DFT results

## GaInO3 (R3c, #161)
mBJ results
electron effective mass: 0.29 m_0

## V4Co4N (Imm2, #44), ε_[010] = -3%, uniaxial
DFT (PBEsol) results
distance from N to its farthest first-shell neighbor: 1.937 Å
average transverse strain: 1.308 %